Calculations on oxygen interstitial in melt-quenched amorphous InGaZnO4 (270 K/ps) (at a site where it rests at charge 0 as a peroxide ion, with O bonded to Zn at 2.00 Å, In at 2.09 Å, and O bonded to In at 2.12 Å, Zn at 2.27 Å, Zn at 2.32 Å, Fermi level at the conduction band minimum, against ½O2) with DD-PBE0 (remark: a learned potential made the glass; not checked against measurements, and a related check on crystals missed; a single hole may be bound too weakly; one site in one model; includes a lasting rearrangement of the glass) yield an energy of formation for charge state -1 of -0.94 eV.